First-principles data

HfZrSe2 in P-6m2, No. 187
functional: r2SCAN+rVV10
G: 83 GPa
E-modulus: 206 GPa

Ho2Ni3Si5 in Ibam, No. 72
functional: DFT (r2SCAN)
G: 84 GPa
E-modulus: 211 GPa

CuTiO3 in P-1
functional: r2SCAN+U
G: 69 GPa
E-modulus: 179 GPa

Mg3CdTe4 in P-43m, No. 215
functional: r2SCAN+rVV10
G: 13 GPa
E-modulus: 36 GPa

ScIrS3 in Pnma, No. 62
functional: DFT (r2SCAN)
G: 43 GPa
E-modulus: 116 GPa

ZnTcO3 in R3c
functional: DFT (r2SCAN)
G: 80 GPa
E-modulus: 215 GPa

Li5Ir4H in P63/mmc, No. 194
functional: r2SCAN+rVV10
G: 68 GPa
E-modulus: 175 GPa

Mg3Zr9C2N10 in Cmmm
functional: DFT (r2SCAN)
G: 178 GPa
E-modulus: 427 GPa

Sc4SeS5 in Pmmm
functional: r2SCAN+rVV10
G: 40 GPa
E-modulus: 100 GPa

Ni3MnO4 in Pm-3m
functional: r2SCAN+U
G: 94 GPa
E-modulus: 243 GPa

SiP in P63/mmc
functional: r2SCAN+rVV10
G: 31 GPa
E-modulus: 75 GPa

Zn2Pt2SnO8 in Pm, No. 6
functional: DFT (r2SCAN)
G: 65 GPa
E-modulus: 175 GPa

MgZnO2 in P-6m2, No. 187
functional: DFT (r2SCAN)
G: 56 GPa
E-modulus: 148 GPa

Mo3O7F2 in Amm2
functional: DFT (r2SCAN)
G: 90 GPa
E-modulus: 233 GPa

LiHoMgWN4 in Pna21, No. 33
functional: DFT (r2SCAN)
G: 33 GPa
E-modulus: 88 GPa

Si2B2O7 in Pmn21, No. 31
functional: DFT (r2SCAN)
G: 65 GPa
E-modulus: 157 GPa

Na2MgSn in P63/mmc, No. 194
functional: DFT (r2SCAN)
G: 21 GPa
E-modulus: 50 GPa

WSi in P-6m2, No. 187
functional: DFT (r2SCAN)
G: 122 GPa
E-modulus: 311 GPa

Zn3GaAl4 in P3m1, No. 156
functional: DFT (r2SCAN)
G: 25 GPa
E-modulus: 68 GPa

Na4Au2O in P4/nmm, No. 129
functional: DFT (r2SCAN)
G: 24 GPa
E-modulus: 62 GPa

MgHfSb2O8 in Cmmm, No. 65
functional: DFT (r2SCAN)
G: 103 GPa
E-modulus: 260 GPa

VRu in P4/nmm
functional: DFT (r2SCAN)
G: 114 GPa
E-modulus: 297 GPa

HfP2O7 in P21, No. 4
functional: DFT (r2SCAN)
G: 37 GPa
E-modulus: 94 GPa

RaMnO3 in P63/mmc, No. 194
functional: DFT (r2SCAN)
G: 34 GPa
E-modulus: 90 GPa